Simulation summary

At the r²SCAN level, V2HfTa2C5 [Immm, No. 71] (under biaxial strain of +1.6% in the (010) plane) shows a maximum first-shell Ta–neighbour separation r_max of 2.314 angstrom and a relative change in the (010) interplanar spacing of -0.658 %.

At the GGA-PBE level, TaVO5 [Pm, No. 6] (under 3 GPa pressure) shows a maximum first-shell Ta–neighbour separation r_max of 2.115 angstrom and a relative change in volume ΔV/V_0 of -3.796 %.

According to PBE+D3(BJ), InTaS2Se2 [Pm, No. 6] (under biaxial strain of +1% in the (100) plane) has a maximum first-shell Ta–neighbour separation r_max of 2.691 angstrom and a relative change in the (100) interplanar spacing of -0.271 %.

At the GGA-PBEsol level, Ta2O5 [Pmmn, No. 59] (under biaxial strain of +2.25% in the (001) plane) shows a maximum first-shell Ta–neighbour separation r_max of 2.245 angstrom and a relative change in the (001) interplanar spacing of -0.274 %.

At the r²SCAN+D3(BJ) level, TaMoSn2S8 [Pmm2] (-0.5% biaxial strain in the (010) plane) shows a maximum first-shell Ta–neighbour separation r_max of 2.470 angstrom and a relative change in the (010) interplanar spacing of 0.227 %.

According to DFT-LDA, HfTa2C3 [Immm] (-1.5% biaxial strain in the (001) plane) has a maximum first-shell Ta–neighbour separation r_max of 2.215 angstrom and a relative change in the (001) interplanar spacing of 0.875 %.

At the GGA-PBEsol level, CuTaS3 [Pnma, No. 62] (under biaxial strain of -2% in the (001) plane) shows a maximum first-shell Ta–neighbour separation r_max of 2.737 angstrom and a relative change in the (001) interplanar spacing of 1.778 %.

According to r²SCAN, ordered Ta0.25Nb0.75O2 [Pmmm, No. 47] (under biaxial strain of +1% in the (001) plane) has a maximum first-shell Ta–neighbour separation r_max of 2.070 angstrom and a relative change in the (001) interplanar spacing of -0.444 %.

At the GGA-PBEsol level, TaNbNi2Al4 [Cm] (at 7.5 GPa) shows a maximum first-shell Ta–neighbour separation r_max of 2.758 angstrom and a relative change in volume ΔV/V_0 of -4.381 %.

According to GGA-PBEsol, NbTaSi2 [Pmm2] (-3% uniaxial strain along [001]) has a maximum first-shell Ta–neighbour separation r_max of 3.278 angstrom and an average strain perpendicular to the loading direction of 0.824 %.

According to GGA-PBEsol, ordered Ta0.5Nb0.5B [Amm2, No. 38] (+1% [100] uniaxial strain) has a maximum first-shell Ta–neighbour separation r_max of 2.550 angstrom and an average strain perpendicular to the loading direction of -0.224 %.

According to GGA-PBEsol, M'-DyTaO4 (-3% [010] uniaxial strain) (remark: not the ground state) has a maximum first-shell Ta–neighbour separation r_max of 2.188 angstrom and an average strain perpendicular to the loading direction of 0.758 %.

According to GGA-PBE, TaNbO5 [Pmm2, No. 25] (-2% [001] uniaxial strain) has a maximum first-shell Ta–neighbour separation r_max of 2.228 angstrom and an average strain perpendicular to the loading direction of 0.328 %.

At the r²SCAN level, TaTi3Si4 [Pmmm, No. 47] shows a maximum first-shell Ta–neighbour separation r_max of 2.892 angstrom.

At the GGA-PBE level, TiTa2IrCo8 [Cm] (+2% biaxial strain in the (001) plane) shows a maximum first-shell Ta–neighbour separation r_max of 2.681 angstrom and a relative change in the (001) interplanar spacing of -1.095 %.

According to r²SCAN, TaVCN [Pmm2, No. 25] (-0.75% [100] uniaxial strain) has a maximum first-shell Ta–neighbour separation r_max of 2.236 angstrom and an average strain perpendicular to the loading direction of 0.128 %.

According to GGA-PBE, ordered Ta0.5Nb0.5N [C2, No. 5] (under biaxial strain of +1% in the (010) plane) has a maximum first-shell Ta–neighbour separation r_max of 2.188 angstrom and a relative change in the (010) interplanar spacing of -0.688 %.

According to DFT-LDA, TiTaAl6 [Cmmm, No. 65] (under biaxial strain of -1.5% in the (001) plane) has a maximum first-shell Ta–neighbour separation r_max of 2.817 angstrom and a relative change in the (001) interplanar spacing of 0.395 %.

According to GGA-PBEsol, ScTaNb2Mn2 [Imm2, No. 44] (under 5 GPa pressure) has a maximum first-shell Ta–neighbour separation r_max of 3.135 angstrom and a relative change in volume ΔV/V_0 of -2.553 %.

According to GGA-PBE, TiTaSi4 [F222] (-2.4% uniaxial strain along [100]) has a maximum first-shell Ta–neighbour separation r_max of 2.835 angstrom and an average strain perpendicular to the loading direction of 0.400 %.

According to GGA-PBEsol, TaW7 [P2/m, No. 10] (-2.25% [001] uniaxial strain) has a maximum first-shell Ta–neighbour separation r_max of 2.763 angstrom and an average strain perpendicular to the loading direction of 0.681 %.

At the r²SCAN level, TaVWN3 [Amm2, No. 38] (under 3 GPa pressure) shows a maximum first-shell Ta–neighbour separation r_max of 2.188 angstrom and a relative change in volume ΔV/V_0 of -0.814 %.

At the GGA-PBEsol level, Ta2Nb2VN5 [C2/m, No. 12] (under 9 GPa pressure) shows a maximum first-shell Ta–neighbour separation r_max of 2.168 angstrom and a relative change in volume ΔV/V_0 of -2.510 %.

According to r²SCAN, TiTaSiGe [Pmmm, No. 47] (under biaxial strain of +1% in the (001) plane) has a maximum first-shell Ta–neighbour separation r_max of 2.973 angstrom and a relative change in the (001) interplanar spacing of -0.918 %.